Calculated properties

According to PBEsol, Sr-site Ba (Ba_Sr) (site 2 of 2) in Sr2ZnAl3 (Cm, no. 8) (1 of 8 replaced) has a substitution energy of 0.13 eV. According to PBEsol, P-site Mo (Mo_P) in low-temperature monoclinic BiPO4 (1 of 4 replaced) has a substitution energy of 2.82 eV.